Co4InS8 (space group F-43m) / PET-OMat-S (machine-learned potential) / longitudinal speed of sound in a polycrystal 4.903 km/s / transverse speed of sound in a polycrystal 2.517 km/s / elastic Debye temperature 319.8 K
lithium scandium iridium antimonide LiScIrSb (space group F4̄3m, #216) / PET-OMAD-S (machine-learned potential) / longitudinal speed of sound in a polycrystal 4.604 km/s / transverse speed of sound in a polycrystal 2.464 km/s / elastic Debye temperature 323.7 K
ordered ZnAl₀.₅Ga₁.₅Se₄ (space group R3̄m, #166) / r2SCAN meta-GGA / longitudinal speed of sound in a polycrystal 4.652 km/s / transverse speed of sound in a polycrystal 2.455 km/s / elastic Debye temperature 293.2 K
MnFe3Co (space group Cmmm) / GGA-PBEsol / longitudinal speed of sound in a polycrystal 6.590 km/s / transverse speed of sound in a polycrystal 3.534 km/s / elastic Debye temperature 530.8 K
yttrium scandium bismuth telluride Y₂Sc₂BiTe₃ (space group Cmmm, #65) / GGA-PBEsol / longitudinal speed of sound in a polycrystal 4.011 km/s / transverse speed of sound in a polycrystal 2.130 km/s / elastic Debye temperature 236.3 K
As2 Ga5 In1 N3 P1 (space group Cm, #8) / PET-OMAD-S (machine-learned potential) / longitudinal speed of sound in a polycrystal 4.992 km/s / transverse speed of sound in a polycrystal 2.520 km/s / elastic Debye temperature 327.2 K
TaNbW4 (space group P-1) / GGA-PBEsol / longitudinal speed of sound in a polycrystal 5.092 km/s / transverse speed of sound in a polycrystal 2.701 km/s / elastic Debye temperature 355.1 K
cadmium tantalum niobium oxide CdTaNbO₆ (space group Cm, #8) / GGA-PBEsol / longitudinal speed of sound in a polycrystal 5.160 km/s / transverse speed of sound in a polycrystal 2.677 km/s / elastic Debye temperature 376.5 K
tantalum vanadium gallium germanide Ta₄V₄GaGe₃ (space group P2/m, #10) / GGA-PBEsol / longitudinal speed of sound in a polycrystal 5.415 km/s / transverse speed of sound in a polycrystal 2.933 km/s / elastic Debye temperature 397.3 K
Mn₆Co₅Ni intermetallic (space group Immm, #71) / GGA-PBEsol / longitudinal speed of sound in a polycrystal 6.543 km/s / transverse speed of sound in a polycrystal 3.631 km/s / elastic Debye temperature 537.5 K
Rh6CoPt2 (space group C2/m) / GGA-PBEsol / longitudinal speed of sound in a polycrystal 5.750 km/s / transverse speed of sound in a polycrystal 3.204 km/s / elastic Debye temperature 445.4 K
manganese nitride Mn₈N (space group Fm3̄m, #225) / PET-OMat-S (machine-learned potential) / longitudinal speed of sound in a polycrystal 5.914 km/s / transverse speed of sound in a polycrystal 3.573 km/s / elastic Debye temperature 534.8 K
YAgCuIn intermetallic (space group F4̄3m, #216) / PET-OMat-S (machine-learned potential) / longitudinal speed of sound in a polycrystal 3.797 km/s / transverse speed of sound in a polycrystal 1.852 km/s / elastic Debye temperature 228.6 K
YPt2Ni3 (space group P6/mmm) / GGA-PBEsol / longitudinal speed of sound in a polycrystal 4.939 km/s / transverse speed of sound in a polycrystal 2.610 km/s / elastic Debye temperature 352.2 K
Ni2PtAg5 (space group Cmmm) / GGA-PBEsol / longitudinal speed of sound in a polycrystal 4.244 km/s / transverse speed of sound in a polycrystal 1.970 km/s / elastic Debye temperature 268.7 K
C1 Cr1 N1 Nb1 (space group R3m, #160) / GGA-PBEsol / longitudinal speed of sound in a polycrystal 8.052 km/s / transverse speed of sound in a polycrystal 4.500 km/s / elastic Debye temperature 698.9 K